{"compound": "ZrNb2Sb", "space_group": "Cmcm", "method": "r²SCAN", "zz component of the Zr electric-field-gradient tensor in its principal axis system [×10²¹ V/m²]": -5.57, "electric field gradient asymmetry η at the zirconium nucleus": 0.55, "Zr quadrupolar coupling magnitude [MHz]": 23.7, "highest pure quadrupole resonance frequency of zirconium [MHz]": 6.76, "zz component of the Sb electric-field-gradient tensor in its principal axis system [×10²¹ V/m²]": 1.67, "electric field gradient asymmetry η at the antimony nucleus": 0.40}
{"compound": "TlMn2InBr8", "space_group": "C2/m", "method": "r²SCAN+U+rVV10", "separation of the two highest valence bands in the VBM spin channel [eV]": 0.04}
{"compound": "intermetallic SrAgAu2Ga", "space_group": "#119", "method": "r²SCAN", "worst-axis ρ_0λ [×10⁻¹⁶ Ω m²]": 22.5}
{"compound": "NaH2SeI", "space_group": "Pmma", "method": "r²SCAN with spin–orbit coupling", "spin splitting of the valence band [meV]": 0.00, "k-linear spin-splitting coefficient of the valence band [eV Å]": 0.00, "magnitude of the conduction-band spin splitting [meV]": 0.00, "spin-splitting coefficient α for conduction electrons [eV Å]": 0.00}